{"compound": "amorphous InGaZnO4", "system": "O atom (bonded to 2 In, 1 Ga and 1 Zn; 2.78 Å from the defect) at interstitial H (charge -1; as a hydroxyl; nearest metals Ga at 2.4 Å, Zn at 2.7 Å, In at 2.7 Å, Ga at 2.9 Å and Ga at 3.0 Å)", "method": "HSE06 on r2SCAN geometries", "remark": "such values missed their lab check; a learned potential made the glass; metals trap two of the electrons, and in HSE06 such forms are almost never as stable as charge +1; includes a lasting rearrangement of the glass", "quadrupole coupling C_Q of ¹⁷O [MHz]": -1.83}